DFT results

## fivefold site on the (01-12) surface of GaF3, ligand transfer F* + AlCl(CH3)2 → Cl* + AlF(CH3)2, which hands Cl to a top Ga atom (originally bonded to 5 F; already with 1 Cl in place of as many F), 2.01 nm² surface cell
RPBE//r²SCAN+rVV10 results
remark: r2SCAN+rVV10 missed its lab check on barriers; a higher saddle may lie on the way; no saddle was found; other bonds change too; the ligand ends on another atom
activation barrier from the start of the path: 0.60 eV

## the reaction Ru(CO)4* → Ru(CO)3* + CO* on Al-terminated RuAl(100) precovered with 13.0 H per nm², 1.07 nm² cell
harmonic transition-state theory on r²SCAN+rVV10//rev-vdW-DF2 results
remark: the same calculation in rev-vdW-DF2 missed its lab check on clean surfaces' barriers; the layer rearranges into a higher form than its reference, and a lower one may exist; it may split as it lands; the saddle has no imaginary mode on a rigid slab; may be too fast, as any rise to the separated fragments isn't counted
log10 k_fwd (s⁻¹) at 200 °C: 11.6
log10 k_fwd (s⁻¹) at 300 °C: 11.8
log10 k_fwd (s⁻¹) at 400 °C: 11.9

## TaSi2 [P6_222], solute Fe atoms, element-rich limits at μi = μi(pure element) or where a vacancy formation energy reaches zero, other compounds neglected
RPBE on r²SCAN geometries results
remark: the same calculation in r2SCAN missed its lab check; this route is in doubt
Q (V_Ta mechanism, equilibrium, Ta-rich, from the most stable site): 9.28 eV
Si-rich equilibrium activation enthalpy of diffusion via V_Ta, with its most stable site as the zero of energy: 6.62 eV

## surface-hydroxylated m-HfO2(001) (7.6 OH_br/nm²), surface Hf atom (bonded to 6 O, and to O of the adsorbate; 1.2 Å below the adsorbate-free surface's top heavy atom) beside intact adsorbed N2O, surface coverage 0.95 nm⁻²
HSE06 ΔSCF on r²SCAN+rVV10 geometries results
remark: its lab check passed, but had no case like this; less sure for a transition metal in a compound
XPS chemical shift of Hf 4f7/2 from the substrate component: 0.08 eV

## reaction NiCp(NO)* → Ni(cyclo[CCHCHCHCH])(NO)* + H* on Ni-terminated δ-Ni2Si(100) (axes b < a < c) precovered with 13.4 Si per nm², surface cell area 1.05 nm²
r²SCAN+rVV10//rev-vdW-DF2 results
remark: the same calculation in rev-vdW-DF2 missed its lab check on clean surfaces' barriers; the surface itself rearranges
energy of the activated complex relative to the reactant in the gas phase: -1.39 eV

## the reaction HN(CH3)2* → N(CH3)2* + H* on Al-terminated Ni2Al3(10-11)
r²SCAN+rVV10//rev-vdW-DF2 results
remark: not checked against measurements
reaction energy at infinite separation of the adsorbed species: -0.66 eV

## a-HfO2-coated a-Al2O3, O atom (bonded to 1 H at 1.01 Å, 1 Al at 1.88 Å and 2 Hf at 2.33 to 2.47 Å; bonded to the added H; 1.1 Å into the amorphous HfO2 from the interface) at interstitial H (charge +1; 0.7 Å into the amorphous HfO2 from the interface) in a stack
HSE06 results
remark: one small model of the interface; includes a wider rearrangement of the stack
O IAO charge (ground state): -0.80 e

## amorphous phase of In-Ga-Zn-O with 1:3:6 cation stoichiometry, O atom (neighbours Ga at 1.80 Å (which has 4 O), Zn at 1.90 Å (4 O), Zn at 1.97 Å (5 O); 3.32 Å from the defect) at an O vacancy holding one H (charge +1; as H on metal; the missing O was bonded to 1 Ga and 3 Zn; nearest metals Zn at 1.6 Å, Ga at 2.3 Å, Zn at 2.5 Å, Ga at 3.0 Å and Zn at 3.2 Å)
r2SCAN results
remark: not checked against measurements; a learned potential made the glass; without the cell's charged background, about 0.2 eV higher per unit of positive charge; with the core hole its sign may differ
O 1s binding energy shift in the initial-state approximation, relative to the O mean in the pristine film: -0.20 eV
O 1s BE shift (initial state only, same atom, defective minus pristine): -0.55 eV

## reaction Ru(PhEt)(chd)* + O* → Ru(cyclo[CH2CHCHCHCHCH])(PhEt)* + OH* on Ru(10-11), PhEt: ethylbenzene, chd: 1,3-cyclohexadiene
harmonic transition-state theory on RPBE//rev-vdW-DF2 results
remark: an adsorbed state has a lower form, perhaps behind a barrier; a lower path, on which other bonds change too, may exist
200 °C forward rate constant per site at unit coverages, log10(k/s⁻¹): -8.7
300 °C forward rate constant per site at unit coverages, log10(k/s⁻¹): -4.8
400 °C forward rate constant per site at unit coverages, log10(k/s⁻¹): -2.1

## WS2, recoil event initiated on the tungsten sublattice, 2H stacking, CN = 6 (S), 150-atom cell, 0 K, cell parameters from r2SCAN+rVV10, launched about 3° from a bond line but away from the bonded atom, 42° off the nearest bond, 47° to c, miss distance 1.3 Å from the S atom 3.8 Å in front, one MD trajectory, 20.6 eV PKA
HSE06 on r²SCAN geometries results
remark: not checked against measurements
max. PE over trajectory frames (perfect lattice taken as zero): 16.48 eV

## amorphous phase of In-Ga-Zn-O with 1:3:2 cation stoichiometry, O atom (bonded to 3 Ga at 1.84 to 1.96 Å), defect-free, melt-quenched sample 8
LAK on r²SCAN geometries results
remark: such values missed their lab check; a learned potential made the glass
oxygen-17 quadrupolar coupling C_Q: 3.80 MHz

## otherwise H-terminated Si(110), band of the bend of SiH bonded to Ge and two Si (2 modes per cell) at the reacting site after the step Br* + H* → HBr(g) (at two bonded surface atoms (Ge-Br and Ge-H)), cell area 1.3 nm²
r²SCAN+rVV10 results
remark: not checked against measurements; the product may have lower forms
out-of-plane IR intensity per cell: 1.8 km/mol

## Si3N4(0001) (β phase, OH: 6.0 nm⁻², NH: 6.0 nm⁻²), Cl atom (bonded to B; one of 2 alike) of intact adsorbed BCl3, surface coverage 0.67 nm⁻²
PBEsol ΔSCF on r²SCAN+rVV10 geometries results
remark: its lab check passed, but had no case like this; the surface is metastable, as it has a lower form; a bond of the surface opens
binding energy Eb of the chlorine 2p3/2 level with respect to the vacuum level of the surface without adsorbates (calibrated to one measured line): 204.17 eV

## the reaction Ir(C2H4)2(Cp)* → Ir(C2H4)(Cp)* + C2H4* on Ir(211) precovered with 4.4 CO per nm², 1.82 nm² cell
harmonic transition-state theory on r²SCAN+rVV10//rev-vdW-DF2 results
remark: the same calculation in rev-vdW-DF2 missed its lab check on clean surfaces' barriers; an adsorbate's ring lies on the surface, and has nearly left its metal; the barrier may be far too high, as the path may not begin at the reactant's lowest pose
log10 k_fwd (s⁻¹) at 200 °C: 0.4
log10 k_fwd (s⁻¹) at 300 °C: 2.4
log10 k_fwd (s⁻¹) at 400 °C: 3.8
log10 of the backward rate constant in site⁻¹ s⁻¹ at 300 °C and unit coverages: -7.0

## free-standing Hf0.5Zr0.5O2 slab (parent phase: monoclinic P21/c, orientation: (-111), cation layers: 6), Hf and Zr in alternate planes, 2×1 cell, bare, doped with 1 Si for Hf per 88 Å² cell, dopants in the second cation layer
LDA on r²SCAN+rVV10 geometries results
remark: not checked against measurements
ΔE_sol (reactant α-cristobalite, product m-HfO2): 2.010 eV per Si
change in vacuum-level offset upon doping (face nearer the dopants minus far face): -0.15 eV

## amorphous Ga2O3, O atom (bonded to 2 Ga at 1.83 to 1.89 Å), defect-free, melt-quenched sample 5
LAK on r²SCAN geometries results
remark: such values missed their lab check; a learned potential made the glass; the sign means little, as η is near 1
oxygen-17 quadrupolar coupling C_Q: -4.60 MHz

## amorphous GaZnO_x (Ga/Zn = 5/1), Ga atom (bonded to 4 O; 3.74 Å from the defect) at interstitial H (charge -1; as a hydroxyl; nearest metals Ga at 2.5 Å, Ga at 2.8 Å, Ga at 2.8 Å, Ga at 2.8 Å and Zn at 3.2 Å)
r2SCAN results
remark: such values missed their lab check; a learned potential made the glass; metals trap two of the electrons
nuclear quadrupole coupling constant C_Q of ⁷¹Ga: -28.9 MHz
EFG tensor asymmetry: 0.56

## Hf-site co-substituted SrHfO3 perovskite (1 Zn + 2 Ta, 8-f.u. cell), lowest-energy arrangement found, stress-free relaxation, SG P-1, pseudocubic axes chosen so a ≤ b ≤ c, single domain at 0 K with strain fixed
LDA results
remark: the same calculation in r2SCAN+rVV10 missed its lab check
smallest principal static dielectric constant εs,min: 28.7
second-largest principal static dielectric constant: 30.9
max. principal static k-value: 37.4

## amorphous Ga-Zn oxide (Ga:Zn = 1:1), O atom (bonded to 1 Ga and 2 Zn; 3.13 Å from the defect) at interstitial H (charge -1; as H on metal; nearest metals Zn at 1.7 Å, Zn at 1.7 Å, Ga at 2.6 Å, Ga at 3.0 Å and Zn at 3.4 Å)
HSE06 on r²SCAN geometries results
remark: such values missed their lab check; a learned potential made the glass; the structure isn't a minimum in HSE06; usually not the lowest form at this charge
oxygen-17 quadrupolar coupling C_Q: 4.53 MHz

## alpha-Al2O3 [R-3c], Hf on Al's site next to N on O's site, charge 0
r2SCAN results
remark: such values missed their lab check
initial-state O 1s core-level binding energy shift relative to the pristine crystal, averaged over 2 atoms at 2.2 Å from the defect center (lower value of 2 inequivalent site types at that distance): -0.01 eV
initial-state O 1s core-level shift (CLS, binding-energy scale) from pristine bulk for one atom in the shell 2.2 Å from the defect center, higher in value of the shell's 2 site classes: 0.24 eV
initial-state O 1s core-level binding energy shift relative to the pristine crystal for an atom 2.3 Å from the defect center: 0.35 eV
initial-state O 1s core-level binding energy shift relative to the pristine crystal for an atom 2.8 Å from the defect center: 0.00 eV
initial-state O 1s core-level binding energy shift relative to the pristine crystal for an atom 3.0 Å from the defect center: 0.11 eV
initial-state O 1s core-level binding energy shift relative to the pristine crystal for an atom 3.1 Å from the defect center: 0.00 eV

## hydroxylated α-cristobalite SiO2(101) (single silanols, 4.9 OH/nm²), N atom (in C9H17N2O3Ti; bonded to 2 C and Ti; one of 2 alike) of the adsorbed product of the step O-Ti(C5H5)(NMe2)2* + O3 → O-Ti(NMe2)2(C5H5O3)* (earlier: TiCp(NMe2)3 binds at O-H and loses NMe2 as HNMe2), surface coverage 0.61 nm⁻²
r²SCAN ΔSCF on r²SCAN+rVV10 geometries results
remark: not checked against measurements; the product may have lower forms
core-level N 1s binding-energy shift (relative to N bonded to 2 C and Ti in gaseous TiCp(NMe2)3): 0.98 eV
initial-state part of the N 1s shift (relative to N bonded to 2 C and Ti in gaseous TiCp(NMe2)3): 1.49 eV
final-state (screening) part of the N 1s shift (relative to N bonded to 2 C and Ti in gaseous TiCp(NMe2)3): -0.51 eV

## vacancy-compensated Ca-doped Pca2₁ Hf0.25Zr0.75O2, Ca on 6.25% of cation sites and vacancies on 3.12% of O sites, zero stress, single Zr23Hf7Ca2O62 SQS cell, homogeneous polarization switching with polar and spacer layers interchanged
LDA results
remark: the same calculation in r2SCAN+rVV10 missed its lab check; real films switch at far lower fields
intrinsic coercive field for forward switching, from the steepest slope of the energy path: 10.8 MV/cm
theoretical intrinsic coercivity from the steepest slope of the polarization-reversal path, backward: 4.8 MV/cm

## bixbyite Y2O3, F-Si pair (F_O–Si_Y), charge 0, on the Y site with 6 O at 2.25 to 2.33 Å, atom: F with 3 Y at 2.25 to 2.38 Å and 2 O at 2.82 to 2.83 Å, part of the defect
PBEsol ΔSCF on r²SCAN geometries results
remark: such values missed their lab check, which had only other elements
ΔEB(F 1s) relative to F_O (q = +1): -0.94 eV

## CHOH* → COH* + H* on the Al-terminated NiAl(100) surface
harmonic transition-state theory on RPBE//rev-vdW-DF2 results
log10 k_fwd (s⁻¹) at 200 °C: 1.5
log10 k_fwd (s⁻¹) at 300 °C: 3.7
log10 k_fwd (s⁻¹) at 400 °C: 5.2
log10 of the backward rate constant in site⁻¹ s⁻¹ at 300 °C and unit coverages: 3.1

## interstitial hydrogen in amorphous indium tin oxide (In:Sn = 5:1), S4 (155-atom structural model)
DD-PBE0 + transition-state theory with r²SCAN prefactors results
remark: a learned potential made the glass; the activation energy is too high, to judge by measurements on In-Ga-Zn oxides
Arrhenius activation energy of the defect diffusivity (q = +1, 100–400 °C): 1.45 eV
log10 of the frequency factor D0 for diffusion in cm²/s, charge +1, 100–400 °C: -1.4

## interfacial In in the Rh(111)/SiO2(0001) coincidence interface (crystalline SiO2, α-quartz structure, O-terminated), solute occupying the most open Rh site, one per 0.81 nm², surface cells matched 13:4, rotated by 13.9°, SiO2 strained -1.5% and -1.5%
r2SCAN results
remark: not checked against measurements; an idealized interface, with no sites tried inside the SiO2
ΔE_seg (bulk Rh substitutional reference, negative = exothermic segregation): -1.05 eV

## one HCl molecule on free-standing graphene with a six-atom hole (one ring)
RPBE-D3(0) on r²SCAN+rVV10 geometries results
remark: r2SCAN+rVV10 missed its lab check on the few such cases measured; the molecule can also react with the sheet
Ead at the equilibrium physisorption distance (negative means bound): -0.235 eV

## polar Pca2_1 HfO2(001) slab between the (110) faces of two molybdenum electrodes shorted together, 8 cation planes thick, bcc Mo strained to fit the film, abrupt single-domain model, polarization counted from cubic fluorite, with 1/2 O removed and 1/2 N added for each outermost cation at its top interface, polarized toward the top interface, at the interface that the polarization points toward
r²SCAN+rVV10 results
remark: not checked against measurements; the film reconstructed here
2D density of N(film)···Mo(electrode) close contacts: 11.5 per nm²
shortest distance from a film nitrogen atom to an electrode molybdenum atom: 2.07 Å
average length of interfacial contacts between N atoms of the film and Mo atoms of the electrode: 2.17 Å
2D density of O(film)···Mo(electrode) close contacts: 6.4 per nm²
shortest distance from a film oxygen atom to an electrode molybdenum atom: 2.17 Å
average length of interfacial contacts between O atoms of the film and Mo atoms of the electrode: 2.27 Å

## pristine rhenium (0001) substrate, C atom (in C3H9Si; bonded to 3 H and Si; one of 2 alike) of the adsorbed product of the step SiMe3(NMe2) → SiMe3* + NMe2*, surface coverage 0.95 nm⁻²
RPBE ΔSCF on r²SCAN+rVV10 geometries results
remark: not checked against measurements; the product may have lower forms
core-level C 1s binding-energy shift (relative to C bonded to 3 H and Si in gaseous SiMe3(NMe2), after adding the adsorbate-free surface's work function): -1.08 eV

## reaction RuF5(g) + SiHCl3(g) → Ru(SiCl3)F4(g) + HF(g)
transition-state theory with Eckart tunneling on r²SCAN-D4//ωB97X-D3(BJ) results
remark: not checked against measurements; a far lower saddle may exist
log₁₀ of the rate coefficient in cm³ molecule⁻¹ s⁻¹ at 100 °C in the high-pressure limit: -21.6
log₁₀ of the rate coefficient in cm³ molecule⁻¹ s⁻¹ at 200 °C in the high-pressure limit: -20.3
log₁₀ of the rate coefficient in cm³ molecule⁻¹ s⁻¹ at 300 °C in the high-pressure limit: -19.3
log₁₀ of the rate coefficient in cm³ molecule⁻¹ s⁻¹ at 400 °C in the high-pressure limit: -18.6

## Nb [Im-3m], substitutional V on the Nb site at the 1/2⟨111⟩ edge dislocation, b = 1/2⟨111⟩, line direction ⟨112⟩, slip plane (110), defect spacing of 8.0 Å along the line
PBEsol results
distance between V and its closest neighboring atom in the bulk: 2.79 Å
net charge on the vanadium atom from Löwdin population analysis, in the bulk: 0.37 e

## Zn-on-Si substitutional defect near the amorphous SiO2/amorphous InGaZnO4 heterointerface, site in the amorphous SiO2 film, 2.3 Å off interface 1, CN = 4 (O)
HISS results
remark: one site in one model; shallow levels aren't counted; includes a wider rearrangement of the stack
stable charge state at the a-InGaZnO4 VBM: 2 e
thermodynamically stable charge state for EF at the a-InGaZnO4 CBM: -2 e